Computed values

| crystal | symmetry | case | theory | remark | result |
|---|---|---|---|---|---|
| V_O–S complex near the a-Al2O3/bixbyite In2O3(001) interface | - | 0.1 angstroms inside the Al2O3 (amorphous) from interface 1 | HISS | one site in one model; shallow levels aren't counted | ground-state defect charge q for εF at the valence-band maximum of In2O3 (bixbyite) 2 e; energetically favoured charge state with the Fermi level at the CB edge of bixbyite-phase In2O3 0.00 e |
| bixbyite indium oxide | - | Au interstitial (Au_i) | r2SCAN with HSE06 band edges | a lower state may be missing; a further charge may be stable; the carriers may be the host's own; a charge may not be stable | max. stable charge state q 4 e |
| the reaction CHCHC* → CCHC* + H* on Ru(0001) | - | - | RPBE//rev-vdW-DF2 | - | forward barrier Ea,fwd, referenced to the adsorbed reactant 0.70 eV |
| NH3 adsorbed on Cu(111) | - | 0.9 nm² of surface per periodic cell | optB88-vdW//rev-vdW-DF2 | at best metastable in rev-vdW-DF2 | average chemisorption or physisorption energy per adsorbate at 5.5 per nm², negative if bound -0.39 eV |
| MeOH adsorbed on bare α-quartz SiO2(0001), closed by siloxane bridges | - | associative (non-dissociative) adsorption at 0.70 nm⁻² | r2SCAN+rVV10 | - | q_ads (Bader, net) -0.01 e; ΔE_vac on adsorption 0.21 eV |
| cubic yttrium oxide | Ia-3 | F-N pair (FO–NO), charge 0, C1 symmetry, local vibrational mode: the only one | PBEsol at r2SCAN's lattice | its lab check passed, but had no case like this; may lie within the host's longitudinal optical band | ω_harm 629 1/cm |
| surface-bound Al(CH3)3I on aluminum-terminated θ-CuAl2(001) | - | - | rev-vdW-DF2 | some starts fell apart, so it may be short-lived | nearest-neighbour C_ads–Al_surf distance 2.42 Å; nearest-neighbour I_ads–Al_surf distance 2.79 Å; largest Al-C bond length inside the adsorbate 2.05 Å; internal Al-I bond length of the adsorbate 2.82 Å |
| Si nitride Si-N bond cleavage by HF2⁻ (Si(NH2)(OH)2-NHSiH3 cluster, aqueous phase) | - | microsolvated by 3 extra waters, 1 mol/L etchant, associative route | r2SCAN-D4/SMD//B3LYP-D4 | this method missed its lab check; the change with temperature is unreliable; probably overstates the barrier, as another protonated group would leave first; ωB97M-V's Si-N barriers are far below those from measured etch rates | lg(k/s⁻¹) per bond from Eyring theory at 80 °C and c(etchant) = 1 mol/L 5.5 |
| SiO2 on (110)-oriented Si | - | Si atom (bonded to 4 Si at 2.34 to 2.35 Å; 2.6 Å from the defect's centre; 6.5 Å into the Si from the interface) at interstitial H (charge -1; 8.2 Å into the Si from the interface) in a stack | HSE06 ΔSCF | atoms' shifts narrowly missed their lab check; one small model of the interface; the frozen core made Si's shifts 12% too large in test molecules | defect-induced shift in the Si 2p binding energy of the same atom -0.56 eV |
| Al3Sc | Pm-3m | free-standing 0.24 nm thick (111) film, 1 atomic layer | PBEsol on rescaled r2SCAN geometries | this method missed its lab check on elements' work functions | workfunction ϕ 4.24 eV |
| wurtzite AlN alloyed with B and Gd at 4.17% and 4.17% of the cation sites, respectively | - | 0 GPa, Al44B2Gd2N48 quasirandom supercell, single configuration, one polar domain | r2SCAN+rVV10 | this method missed its lab check | 33 component of the piezoelectric strain tensor d 5.5 pm/V; 31 component of the piezoelectric strain tensor d -2.3 pm/V; 15 component of the piezoelectric strain tensor d -2.9 pm/V; d33,f of a substrate-clamped film along the c axis 4.09 pm/V |
| added Ta atom in a-TaC | - | seeded in the largest open-volume sites and relaxed, site-averaged | DFT (r2SCAN) | this method missed its lab check; a learned potential made the glass; the glass settled further at some sites; some hops don't start from their lowest state; single hops understate the barrier to diffusion | energy barrier of the most facile single hop 1.71 eV; solution energy at the easiest hop's saddle against bulk Ta 0.88 eV |
| In-Ga-O in the amorphous phase (In:Ga at. ratio 1:1) | - | Ga atom (bonded to 5 O; 3.61 Å from the defect) at interstitial H (charge -1; as H on metal; nearest metals Ga at 1.7 Å, In at 2.0 Å, Ga at 3.3 Å, In at 3.3 Å and In at 3.4 Å) | DFT (r2SCAN) | not checked against measurements; a learned potential made the glass; usually not the lowest form at this charge; without the cell's charged background, about 0.2 eV higher per unit of positive charge; with the core hole its sign may differ | Ga 1s binding energy shift in the initial-state approximation, relative to the Ga mean in the pristine film -0.02 eV; initial-state Ga 1s core-level binding energy shift relative to the same atom in the defect-free structure -0.15 eV |
| gaseous W(CF3)F4 | - | name: tetrafluoro(trifluoromethyl)tungsten | ωB97M-V//ωB97X-D3(BJ) | not checked against measurements | adiabatic IE with rearrangement upon ionization 9.09 eV |
| nitrided GeO2 film on the Ge(001) substrate | - | Ge atom (bonded to 4 Ge at 2.45 to 2.47 Å; 8.0 Å into the Ge from the interface) in a stack | hybrid DFT (HSE06) | one small model of the interface | q_Ge (IAO, ground state) 0.00 e |
| the reaction Mo(NH)Br2* + H* → Mo(NH)Br* + HBr* on Mo/N-terminated β-Mo2N(001) | - | - | harmonic transition-state theory on rev-vdW-DF2 | this method missed its lab check on barriers; close to its periodic image, so may depend on the cell's size; probably too high; no saddle, and the path may rise further | log10 of the forward reaction rate per site in s⁻¹ at unit coverages and 200 °C -8.5; log10 of the forward reaction rate per site in s⁻¹ at unit coverages and 300 °C -4.4; log10 of the forward reaction rate per site in s⁻¹ at unit coverages and 400 °C -1.5; log10 of the site-normalized backward rate constant in s⁻¹ at unit coverages, 300 °C 8.3 |